Calculated properties

ωB97X-D3(BJ) predicts that the transition state for the gas-phase protolysis reaction Rh(NH2)F5 + NH3 → Rh(NH2)2F4 + HF (doublet path) has a length of the breaking Rh–F bond of 2.14 angstrom, a MBO of the breaking Rh–F bond of 0.39, a length of the breaking H–N bond of 1.36 angstrom, a MBO of the breaking H–N bond of 0.33, a distance between the Rh and N atoms of the bond being made of 2.02 angstrom and a Mayer bond order of the incipient Rh···N bond of 0.94.

ωB97X-D3(BJ) gives the exit-channel complex of the gas-phase RhF6 + In(CH3)3 → Rh(CH3)F5 + In(CH3)2F ligand exchange (quartet) a length of the Rh–F bond that is cleaved in the reaction of 4.25 angstrom, a Mayer bond order for the rhodium–fluorine bond that undergoes cleavage in the reaction of 0.00, a length of the In–C bond that is cleaved in the reaction of 4.95 angstrom, a Mayer bond order for the indium–carbon bond that undergoes cleavage in the reaction of 0.00, a rhodium–carbon distance for the bond that the reaction forms of 2.02 angstrom and a Rh-C MBO (bond formed on reaction) of 0.96.